Calculated properties

compound & symmetry & functional & remark & highest zone-center phonon frequency [cm⁻¹] \\
\hline
LiNCO & R3m & DFT (PBEsol) & without LO-TO splitting & 2255 \\
Y3NbO7 & Cmcm & DFT (PBEsol) & without LO-TO splitting & 894 \\
ordered In$_{0.375}$Ga$_{0.625}$As$_{0.875}$Sb$_{0.125}$ & Pm & PET-OMat-S (machine-learned potential) & without LO-TO splitting & 247 \\
MgHfBi & P4/nmm & PET-OMat-S (machine-learned potential) & without LO-TO splitting & 229 \\